Computed values

Compound & Space group & Theory & Remark & Energy of mixing ΔE_mix (reference states: TiSe3 and TiTe3, both in space group P21/m) [meV per atom] \\
\hline
monoclinic Se1 Te2 Ti1 & P21/m & r2SCAN & doubtful: it includes the strain energy of another functional's geometry & -7.025 \\